{"compound": "NiMnTeS", "space_group": "R3m", "method": "r²SCAN+rVV10", "electrons per atom (filled shells, Ni 3d)": 8.8, "band centre from the Fermi level (filled shells, Ni 3d) [eV]": -2.25, "electrons per atom (filled shells, Mn 3d)": 5.4, "band centre from the Fermi level (filled shells, Mn 3d) [eV]": -3.15, "electrons per atom (filled shells, Te 5s)": 1.9, "band centre from the Fermi level (filled shells, Te 5s) [eV]": -11.59}
{"compound": "Co3Zn10", "space_group": "Fmm2", "method": "r2SCAN meta-GGA", "mean Bader basin volume (Co) [Å³]": 12.1, "mean Bader basin volume (Zn) [Å³]": 13.5}
{"compound": "Na2BaHfF8", "space_group": "P2/m", "method": "r²SCAN shifted to the HSE06 gap", "refractive index at long wavelengths": 1.44, "electronic permittivity": 2.09, "refractive index at 589 nm": 1.45, "birefringence at long wavelengths": 0.026, "birefringence at 589 nm": 0.027, "Abbe number": 87}
{"compound": "K2NaCo(NO2)6", "space_group": "Fm-3", "method": "r²SCAN+U", "electron density of states mass [m_e]": 9.4, "effective density of conduction states at 300 K [per cm³]": 7.3e+20, "distance to the next conduction band [eV]": 0.00, "hole mass [m_e]": 3.2, "hole density of states mass [m_e]": 16, "effective density of valence states at 300 K [per cm³]": 1.6e+21}
{"compound": "NbZn15", "space_group": "P-6m2", "method": "r2SCAN meta-GGA", "resistivity times mean free path along worst axis [×10⁻¹⁶ Ω m²]": 20.3}
{"compound": "SrAl3Ge3", "space_group": "R-3", "method": "r2SCAN meta-GGA", "bulk modulus [GPa]": 48}
{"compound": "SrPd2SnAs", "space_group": "P4/nmm", "method": "r2SCAN meta-GGA", "formation energy [eV per atom]": -0.78}
{"compound": "AgIn2Se4", "space_group": "P-42m", "method": "r²SCAN+rVV10", "nearest neighbours (In–Se) [Å]": 2.59, "nearest neighbours (Ag–Se) [Å]": 2.61}